* BaN₈OSi₆ in Imm2: CHGNet 0.3.0 (machine-learned potential) volume 12.2 Å³/atom
* Mn₅Rh in P6̄2m: OFR2 volume 10.9 Å³/atom
* F₂O₃Sr₄ in C2/m: PBEsol+D3 volume 18.2 Å³/atom
* Ga₂SSi in I4̄2d: PET-OMat-S (machine-learned potential) volume 22.3 Å³/atom
* Cd₂SeTe in R3m: r²SCAN volume 32.0 Å³/atom
* CoNi2Ga in P4/mmm: HISS (remark: doubtful: the cell isn't fully relaxed) volume 11.7 Å³/atom
* HIOSr in P6₃mc: optB88-vdW volume 22.8 Å³/atom
* SSe₂Sr₃ in P3̄m1, uniaxial [11̄00] strain of -0.5%: optB86b-vdW volume 29.2 Å³/atom
* CuGaLaSr in F4̄3m: r²SCAN volume 26.5 Å³/atom
* Sc2AuIn in P4/mmm: BLYP volume 22.0 Å³/atom
* ScInN2 in I41/amd: GGA-PBEsol volume 11.9 Å³/atom
* CsF₈RbSb₂ in C2: r²SCAN volume 20.7 Å³/atom